compound; symmetry; theory; remark; formation enthalpy [eV/atom]
Mn3FeAl4; P4/mmm; DFT-LDA; doubtful: it includes the strain energy of another functional's geometry; -0.24
Y2O2IBr; C2/m; rVV10; -; -3.08
Mg5Se2Te3; I-4m2; PET-OMAD-S (machine-learned potential); -; -0.97
NaBC; P-6m2; DFT-LDA; -; -0.06
In7P6Sb; R3m; r2SCAN+SOC; doubtful: it includes the strain energy of another functional's geometry; -0.33
In4AlP4Sb; Imm2; HSE06 hybrid DFT; doubtful: it includes the strain energy of another functional's geometry; -0.34
In2SSe2; R-3m; RPA@r2SCAN; -; -0.66
zirconium telluride (Zr2Te); P-3m1; mBEEF; -; -0.51
Rb2InScS4; P-3m1; vdW-DF-cx; -; -1.64
CdHgZn3S5; Imm2; DFT-LDA; -; -0.74
Ti-V-Sn compound Ti2VSn; Ama2; DFT (PBEsol); -; -0.24
AsTe2; C2/m; DFT (PBEsol); -; 0.03